Computed values

r2SCAN gives TiTaFeCo in F-43m, cubic ((001)-plane biaxial strain: -1%) a volume of 13.7 Å³/atom. revM11 predicts that gamma-InSe in R3m has a calculated smallest direct gap of 5.061 eV. When it is measured, the smallest direct gap is 1.35 eV (rhombohedral). HSE06+D3 predicts that chloroform in P63, hexagonal (at 8 GPa) has a calculated band gap of 6.32 eV. PET-OMat-S (machine-learned potential) gives WMo6 in C2/m (+1.6% biaxial strain in the (001) plane) a volume of 16.1 Å³/atom. r2SCAN gives La2Ni2O5 in C2/c (at 4 GPa) a net moment of 0.22 μB/atom. PBEsol predicts that InAl2As3 in Imm2, orthorhombic (+2% [001] uniaxial strain, lateral dimensions fixed) has a hole mass (harmonic mean over directions) of 0.152 m_e, an energy relative to the unstrained cell of 2.900 meV/atom and a uniaxial stress, positive in tension of 1.905 GPa. r2SCAN predicts that Hf6AlGaN2 in Amm2, orthorhombic (+1.6% [001] uniaxial strain, lateral dimensions fixed) has a calculated band gap of 0.00 eV. r²SCAN+rVV10 predicts that Pd12AuSn3 in P4/mmm, tetragonal (remark: doubtful: it includes the strain energy of another functional's geometry) has an energy of formation of -0.40 eV/atom. PBEsol gives SbN3 in R3, rhombohedral a lowest optical phonon at the zone centre (negative if imaginary) of 207.1 cm⁻¹, an onset of strong absorption (10 per μm) of 1.693 eV, a reflectance at 589 nm of 44.65 %, a refractive index at 589 nm of 3.731, an extinction coefficient at 589 nm of 2.140 and a refractive index at 193 nm of 1.827. TASK gives MgAl2Se2Te2 in C2, monoclinic (remark: doubtful) a hole mass (harmonic mean over directions) of 0.906 m_e. HSE12 gives RbReO3Cl in P21/m a largest spin moment on one atom of 0.860 μB. r2SCAN predicts that Mo3Mg in Pm-3n, cubic (in the unit cell of Mo3Zn) has a density of states within about 0.2 eV of the Fermi level of 0.738 states/eV per atom, a shear modulus (Hill average) of 101.6 GPa, a Young's modulus (Hill average) of 268.2 GPa, an elastic constant C11 of 447.9 GPa, an elastic constant C12 of 147.2 GPa and an elastic constant C44 of 77.82 GPa.